DFT results

| Formula | Space group | Theory | Result |
|---|---|---|---|
| NV⁻ center in 3C-SiC with 0.8% ¹³C and 7% ²⁹Si under (0, 0, +1)% strain | - | VASP (PBE) and PyCCE | A_iso(¹³C, C1) 40.8 MHz; number of nuclear memories per center 0.721; Ramsey coherence time T_2* 2.07 µs; spin-echo coherence time 1.11 ms |
| actinium oxyfluoride | F-43m | DD-r²SCANH with spin-orbit coupling | E_g^dir − E_g (DD-r2SCANH) 0.78 eV |